CrRh2Sn [Fm-3m] by r2SCAN -> net spin moment 1.02 μB per atom
Fe₂MnPd [No. 225], at 15 GPa by vdW-DF-cx -> net spin moment 1.72 μB per atom